At the HSE12s level, ordered BaS$_{0.5}$Te$_{0.5}$ (R3m, No. 160) shows a computed band gap of 2.38 eV.

At the rev-vdW-DF2 level, ordered Mg$_{0.6}$Zn$_{0.3}$Cd$_{0.1}$ (Cm, No. 8) (remark: doubtful: it includes the strain energy of another functional's geometry) shows a ΔE$_{mix}$ vs. Immm Mg$_3$Zn$_2$ and Immm Mg$_3$Cd$_2$ of 5.970 meV per atom.

At the MACE-MPA-0+D3(BJ) (machine-learned potential) level, HgPbZn$_3$S$_3$Te$_2$ (Cm, No. 8) shows a frequency of the lowest Γ-point optical mode (negative values denote imaginary frequencies) of 23.18 1/cm.

At the r2SCAN+rVV10+SOC level, WSTe (P$\bar{3}$m1, No. 164) (at the lattice parameters of HfSTe) shows a density of states within about 0.2 eV of the Fermi energy of 0.540 states/eV per atom.

According to DFT (PBEsol), Ba4PN (P2/m) (remark: doubtful) has a resistivity ρ at 300 K of 130.7 uOhm cm.

According to DFT (PBEsol), Ce4Mn4SiGe3 (I4mm) (at 20 GPa) (remark: doubtful: two programs disagree under PBEsol) has a density of states within about 0.4 eV of the Fermi energy of 1.604 states/eV per atom.

According to HSE06 hybrid DFT, MgCu$_2$GeTeSe$_3$ (Cm, No. 8) has a computed band gap of 1.14 eV.

According to GFN1-xTB (tight binding), ordered In$_{0.5}$Ga$_{0.5}$As$_{0.5}$P$_{0.5}$ (P$\bar{4}$m2, No. 115) (+0.75% uniaxial deformation along [001]) has a strain energy of 0.217 meV per atom and a longitudinal stress in uniaxial tension (+) or compression (−) of 0.385 GPa.

At the r2SCAN meta-GGA level, hafnium copper germanide (HfCuGe) (P$\bar{6}$m2, No. 187) shows a product of resistivity and electron mean free path along the c direction of 11.47 10⁻¹⁶ Ω m².

At the SOGGA level, zinc tin antimonide (ZnSnSb$_2$) (I$\bar{4}$2d, No. 122) (-2% uniaxial deformation along [110]) (remark: without LO-TO splitting) shows a highest Γ-point phonon frequency of 213 1/cm.

According to mBEEF, titanium aluminum boride (Ti$_3$AlB) (Pm$\bar{3}$m, No. 221) has a V/N of 15.3 Å³ per atom.

According to PET-OMat-S (machine-learned potential), intermetallic V$_4$IrAu (P4/mmm, No. 123) has a C$_{44}$ of 65.97 GPa and a Poisson's ratio (Hill) of 0.416.

At the HSE06 hybrid DFT level, ordered Ti$_{1.5}$Hf$_{0.5}$Cu (P4/mmm, No. 123) (at the lattice parameters of Sc$_3$HfCu$_2$) shows a total magnetic moment per atom of 0.28 μB/atom.

At the DFT (PBEsol) level, sodium lanthanum titanium oxide (NaLaTi$_2$O$_6$) (C2/m, No. 12) shows a V/N of 15.8 Å³ per atom.

At the WC level, ordered Hg$_{0.75}$Zn$_{0.25}$Se$_{0.25}$S$_{0.25}$Te$_{0.5}$ (Amm2, No. 38) shows a ΔE$_{mix}$ vs. Amm2 Hg$_3$ZnSe$_2$Te$_2$ and Amm2 Hg$_3$ZnS$_2$Te$_2$ of -3.567 meV per atom.

At the MS0 level, Ga$_2$BP$_3$ (Cmc2$_1$, No. 36) (-1.5% uniaxial deformation along [010]) shows a strain energy of 2.358 meV per atom and a longitudinal stress in uniaxial tension (+) or compression (−) of -3.130 GPa.

According to DFT (PBEsol), magnesium lead sulfide (MgPb$_3$S$_4$) (C2/m, No. 12) has a S-wave velocity of the polycrystalline material of 2.145 km s⁻¹ and a Debye temperature from elastic wave velocities of 247.6 K.

At the optB88-vdW level, intermetallic Cd$_2$PtAg (Pmmm, No. 47) shows a computed band gap of 0.00 eV.

At the BLYP level, Pt4AgTi4Cu (Pmm2) (remark: doubtful: it includes the strain energy of another functional's geometry) shows an E$_{form}$ of -0.59 eV atom⁻¹.

According to r2SCAN meta-GGA, HgZn7S8 (P3m1) has an E$_{form}$ of -0.89 eV atom⁻¹.

According to DFT (PBEsol), intermetallic CoPt$_5$ (P4/mmm, No. 123) has a S-wave velocity of the polycrystalline material of 2.078 km s⁻¹ and a Debye temperature from elastic wave velocities of 286.5 K.

At the DFT (PBEsol) level, SrAlF6 (Fm-3m) (on the lattice of CaAlF6) (remark: without LO-TO splitting) shows a highest Γ-point phonon frequency of 683 1/cm.

At the HISS level, Ir6Zn3ZrAl2 (Immm) (-1.5% biaxial strain in the (100) plane) shows a density of states within about 0.4 eV of the Fermi energy of 0.158 states/eV per atom, a strain energy of 9.910 meV per atom and a mean in-plane normal stress in the tension-positive convention of -7.918 GPa.

According to r2SCAN meta-GGA, B4 MgSe (remark: without LO-TO splitting) has a highest Γ-point phonon frequency of 300 1/cm.

At the PBEsol+SOC level, ordered Hf$_{0.5}$Ti$_{0.5}$Mn$_2$ (F$\bar{4}$3m, No. 216) shows a total magnetic moment per atom of 0.40 μB/atom.

At the PET-OMat-S (machine-learned potential) level, calcium cobalt silicide (CaCo$_2$Si$_2$) (I4/mmm, No. 139) shows an ω$_{max}$(Γ) of the simulation cell of 380.5 1/cm.

At the r2SCAN+D3(BJ) level, Sn3PtS6Se2 (P3m1) (+2.4% uniaxial strain along [11-20], other dimensions held) shows a mean NN distance of 2.544 Å, a minimum first-shell coordination distance d$_{min}$ of Sn of 2.561 Å and a distance from tin to the furthest atom in its first coordination sphere of 2.682 Å.

At the DFT (PBEsol) level, Mg$_3$PCl$_3$ (Pm$\bar{3}$m, No. 221) shows a static k value of 14.4.

According to DFT (PBEsol), vanadium iron fluoride (VFeF$_6$) (R$\bar{3}$, No. 148) (+2% (0001) biaxial strain, out-of-plane dimension fixed) has a density of states within about 0.2 eV of the Fermi energy of 0.583 states/eV per atom, a spin polarization around the Fermi energy of -100 %, a largest local spin magnetic moment μ$_{spin}$ of 3.768 Bohr magnetons, a strain energy of 0.789 meV per atom and a mean in-plane normal stress in the tension-positive convention of 1.160 GPa.

At the r2SCAN meta-GGA level, ordered Cs$_{0.5}$Rb$_{0.5}$Te (Pmc2$_1$, No. 26) (biaxial ε$_∥$ = +1%, (001) plane) shows a frequency of the lowest Γ-point optical mode (negative values denote imaginary frequencies) of 25.74 1/cm.

At the MACE-MPA-0 (machine-learned potential) level, intermetallic BaAu$_3$Ga$_2$ (P6/mmm, No. 191) shows a G$_{VRH}$ of 18.48 GPa, a modulus of elasticity (Hill average) of 50.68 GPa, a C$_{11}$ of 82.43 GPa, a C$_{12}$ of 45.35 GPa, a C$_{13}$ of 59.57 GPa and a C$_{33}$ of 112.8 GPa.

At the SCAN+rVV10 level, lithium zirconium selenide (LiZrSe$_2$) (P$\bar{3}$m1, No. 164) shows a V/N of 19.9 Å³ per atom.